WMo3S8 (space group P-6m2) by r²SCAN+rVV10 → first moment of the normalized tungsten partial phonon density of states 177 cm⁻¹, first moment of the normalized molybdenum partial phonon density of states 247 cm⁻¹, first moment of the normalized sulfur partial phonon density of states 326 cm⁻¹
barium silver germanide (BaAg2Ge2) (space group I4/mmm, #139) by r2SCAN → first moment of the normalized barium partial phonon density of states 93 cm⁻¹, first moment of the normalized silver partial phonon density of states 81 cm⁻¹, first moment of the normalized germanium partial phonon density of states 135 cm⁻¹
gadolinium manganese aluminum sulfide (Gd3MnAlS7) (space group P63, #173) by r2SCAN → first moment of the normalized gadolinium partial phonon density of states 98 cm⁻¹, first moment of the normalized manganese partial phonon density of states 150 cm⁻¹, first moment of the normalized aluminum partial phonon density of states 339 cm⁻¹, first moment of the normalized sulfur partial phonon density of states 238 cm⁻¹
InVO5P (space group P-1, #2) by r²SCAN+U → first moment of the normalized indium partial phonon density of states 132 cm⁻¹, first moment of the normalized vanadium partial phonon density of states 304 cm⁻¹, first moment of the normalized phosphorus partial phonon density of states 641 cm⁻¹, first moment of the normalized oxygen partial phonon density of states 504 cm⁻¹
Si7C (space group P-43m) by r2SCAN → phonon band center 374 cm⁻¹, first-moment Debye temperature 717 K, widest phononic band gap 59 cm⁻¹, E_ZPE 69.5 meV/atom, specific heat capacity at constant volume cV (T = 298 K) 0.720 J/g·K
Li3SbS3 (space group Pna21) by r2SCAN → first moment of the normalized lithium partial phonon density of states 287 cm⁻¹, first moment of the normalized antimony partial phonon density of states 123 cm⁻¹, first moment of the normalized sulfur partial phonon density of states 208 cm⁻¹
intermetallic EuGaSn (space group P63/mmc, #194) by r2SCAN → first moment of the normalized europium partial phonon density of states 84 cm⁻¹, first moment of the normalized gallium partial phonon density of states 141 cm⁻¹, first moment of the normalized tin partial phonon density of states 110 cm⁻¹
LaYS3 (lanthanum yttrium sulfide) (space group Pnma, #62) by r²SCAN+rVV10 → first moment of the normalized lanthanum partial phonon density of states 99 cm⁻¹, first moment of the normalized yttrium partial phonon density of states 157 cm⁻¹, first moment of the normalized sulfur partial phonon density of states 216 cm⁻¹